formula	space group	case	functional	remark	defect pairing energy (negative when pairing is favourable) [eV]
MoWHO5	#44	far pair	DFT-r2SCAN	doubtful: it includes the strain energy of another functional's geometry	0.059
AlSn7Te8	#42	close pair	MACE-MPA-0 (machine-learned potential)	-	-0.084
Ge2AlSi13	#1	far pair	DFT-PBEsol	-	0.028
Si9C8As	#8	middle pair	CHGNet 0.3.0 (machine-learned potential)	-	-0.401
Sn3Si15Ge16Sb2	#8	middle pair	DFT-r2SCAN	doubtful: it includes the strain energy of another functional's geometry	-0.028
Si7P	R-3m	close pair	GFN1-xTB (tight binding)	-	-0.236
Ge3Si12P	#1	close pair	GFN1-xTB (tight binding)	-	-0.055
AgCu7PbN3	#8	middle pair	DFT-PBE	doubtful: it includes the strain energy of another functional's geometry	-0.945
Y7TiN8	#42	close pair	AM05	doubtful: it includes the strain energy of another functional's geometry	0.098
Sb2Se25	P1	close pair	PBE+D3(BJ)	doubtful: it includes the strain energy of another functional's geometry	0.428
Pd2Ga9Pb	#1	close pair	DFT-PBEsol	-	-1.017
Pb6Zr3Ti3O16Cl2	#8	middle pair	DFT-PBE	doubtful: it includes the strain energy of another functional's geometry	-0.878